Calculated properties

PBE0-D3(BJ) on r²SCAN+rVV10 geometries predicts that the reaction Nb-O + HF → Nb-F + H-O of one molecule with one Nb-O bond in vitreous Nb<sub>2</sub>O<sub>5</sub> (one bond selected for low E<sub>TS</sub>, r = 1.79 Å, CN(attacked Nb) = 6 O, CN(leaving O) = 2 Nb, θ(Nb–O–Nb) = 144°) (remark: a learned potential made the glass) has a calculated band gap at Γ of the host cell before the molecule is added of 5.09 eV.
r2SCAN gives an O atom (bonded to 1 In and 3 Zn; to 2 In and 2 Zn without the defect; 2.94 Å from the defect) at interstitial H (charge +1; as a hydroxyl; nearest metals Zn at 2.4 Å, Zn at 2.4 Å, Zn at 2.5 Å, In at 2.7 Å and Zn at 2.8 Å) in a-In–Ga–Zn–O with cation ratio In:Ga:Zn = 1:1:2 (remark: such values missed their lab check; a learned potential made the glass; includes a lasting rearrangement of the glass) a C_Q(¹⁷O) of 3.79 MHz and an electric-field-gradient (EFG) asymmetry η of 0.43.
rev-vdW-DF2 gives Si-terminated MnP-type RhSi(011) slab with B in a subsurface interstitial position (axis order b < a < c, 1.3 nm⁻² of B, most stable site (depth ≤ 2.15 Å)) (remark: metastable, as a structure with a displaced host atom lies lower) a B z-coordinate relative to the top atoms of the clean slab (positive towards vacuum) of -2.23 angstrom, a shortest B–Si distance of 2.12 angstrom, a shortest B–Rh distance of 2.13 angstrom and a Bader charge on B of -0.29 e.
r²SCAN+rVV10 predicts that the etch step (*Ge)SiBr3 + Br(g) → *Ge• + SiBr4(g) (Br• breaking the last Si-Ge back bond, from the Si side) on Ge(111) terminated with one H per outermost Ge atom (1.25 nm^2 surface supercell) (remark: its electronic state is in doubt; the gas has taken charge in one state, which semilocal DFT tends to put too low) has a ΔE<sub>ZPE</sub> for the barrier measured from the adsorbed state of 0.00 eV.
r²SCAN + one-dimensional multiphonon theory with HSE06 coupling predicts that a Sb<sub>Si</sub> center in sinoite (Si<sub>2</sub>N<sub>2</sub>O) (spin magnetic moments of 1 and 0 μB in charge states 0 and -1, respectively) (remark: such values missed their lab check badly, and real capture can be far faster) has an electron capture cross section by direct multiphonon emission at 300 K for the defect in charge state 0 of 7e-21 cm².
PBEsol on r²SCAN geometries gives Mo diffusion by exchange with a vacancy in cubic AlIr in Pm-3m, No. 221 (Ir-site substitutional–vacancy pair, vacancy also on the Ir site) (remark: not checked against measurements; may not be converged with the cell's size; a structure wasn't relaxed in its final electronic state) an impurity–vacancy binding energy (positive if attractive) of -0.33 eV.
r²SCAN+rVV10 gives SiMe2(NMe2)2 adsorbed on bare GaAs(110) (molecularly adsorbed at 0.74 per nm²) (remark: this method missed its lab check) an E<sub>slab</sub>+ads − E<sub>slab</sub> − E<sub>ads</sub>,free of -1.12 eV.
ωB97M-V with measured sublimation enthalpies and rev-vdW-DF2's formation energy of the solid predicts that the reaction W((CH3)3CN)2(N(CH3)2)2(g) + 5/2 SiH3Cl(g) → WSi2(s) + 2 CH3C(CH2)CH3(g) + 2 CH3NCH2(g) + 1/2 SiCl2(g) + 2 H2(g) + 3/2 HCl(g) + 2 NH3(g) (remark: this method missed its lab check) has an enthalpy of reaction at 298 K of 2.22 eV.
RPBE on rescaled r²SCAN geometries gives cleavage along a (001) plane doped with Co at Mo sites in tetragonal MoSi<sub>2</sub> in I4/mmm, No. 139 (C11b structure, 2.44 Co per nm² or 1 per 4 primitive cells of the plane, charge-neutral cell, cleaved between atomic planes 1.33 Å apart, Si-terminated on both sides) (remark: not checked against measurements; may be of another magnetic state) a change in the work of rigid separation from the pure host value, per cobalt atom of -1.03 eV, a peak cohesive stress in unrelaxed cleavage, approximated by the stress at r2SCAN's peak-stress opening of 29.9 GPa and a relative change in peak traction compared with the pure crystal, estimated at the r2SCAN peak opening of -7.0 %.
r²SCAN on an unrelaxed geometry taken from a crystal predicts that gaseous Fe2(ptac)4(OEt)2 (from the solid, SG P-1, 1 formula unit in the primitive cell) has an energy of S = 4 above S = 5 of 61 kJ mol⁻¹, an energy of S = 3 above S = 5 of 139 kJ mol⁻¹, an energy of S = 2 above S = 5 of 159 kJ mol⁻¹, an energy of S = 1 above S = 5 of 169 kJ mol⁻¹, an energy of the broken-symmetry S = 0 state relative to the S = 5 state of 171.0 kJ/mol and an energy of S = 0 above S = 5 of 280 kJ mol⁻¹.
HSE06 gives interstitial Mo in wurtzite GaN in P63mc (charge +3, spin 3/2, about Cs symmetry, nucleus: Ga with 4 N at 1.91 to 2.02 Å, 2.81 Å from the atom with the most spin) (remark: the isotropic part lacks core polarization) a principal value of A(⁶⁹Ga) closest to zero of 5.82 MHz, a ⁶⁹Ga principal hyperfine coupling constant (second largest in magnitude) of 6.61 MHz and a ⁶⁹Ga A-tensor eigenvalue of largest magnitude of 7.26 MHz.
a collision-limit estimate on CCSD(T)//PBE0-D3(BJ) gives the gas-phase reaction SiH3(OAc) → SiH3 + OAc (remark: not checked against measurements; the program warned about an electronic state) a log10 of an upper bound on the high-pressure rate constant in s⁻¹ at 200 °C of -34.1, a log10 of an upper bound on the high-pressure rate constant in s⁻¹ at 300 °C of -25.0 and a log10 of an upper bound on the high-pressure rate constant in s⁻¹ at 400 °C of -18.5.